Computed values

At the DD-PBE0 on HSE06 geometries level, As on Ga's site next to Te on As's site in zinc-blende GaAs (F-43m) (charge 0, spin 1/2, about C3v symmetry, nucleus: As with 4 Ga at 2.45 to 2.46 Å, 6.15 Å from the atom with the most spin, mean of 6 alike) (remark: the isotropic part lacks core polarization) shows an isotropic hyperfine coupling to arsenic-75 of 50.2 MHz and an axial hyperfine interaction parameter b for ⁷⁵As (where A∥ = a + 2b) of 0.99 MHz.